{"compound": "Ga2Al4Sb5P", "space_group": "P3m1", "method": "MS1", "V/N [Å³ per atom]": 27.9}
{"compound": "C₁₂H₄Br₄Se₂S₄", "space_group": "P1̄", "method": "r²SCANh", "calculated energy band gap [eV]": 0.34}